product complex of the gas-phase protolysis Co(CH2CHCH2)(CO)3 + (CH3)3CNH2 → Co((CH3)3CNH)(CO)3 + CH3CHCH2, spin multiplicity 1 by PW6B95-D3(BJ)//ωB97X-D3(BJ) (ωB97X-V for some structures) (remark: not checked against measurements) => enthalpy at 298 K with respect to the infinitely separated reactants 62.9 kJ mol⁻¹
pre-reactive complex for gas-phase ligand exchange between Rh(CH3)Cl2 and Al(CH3)3 to form Rh(CH3)2Cl and Al(CH3)2Cl, spin triplet by PBE0-D3(BJ)//ωB97X-D3(BJ) (remark: not checked against measurements) => enthalpy at 298 K with respect to the infinitely separated reactants -61.1 kJ mol⁻¹